Simulation summary

Formula & Case & Theory & Remark & Ga 2p binding energy shift relative to the average inside the GaAs layer [eV] \\
\hline
pseudomorphic Al0.25Ga0.75As on GaAs(001) & mean line of the regular Ga atoms inside the Al0.25Ga0.75As in a stack & r2SCAN ΔSCF on HSE06 geometries & one small model of the interface; the alloy is an ordered stand-in; includes this model's interface dipole & 0.04 \\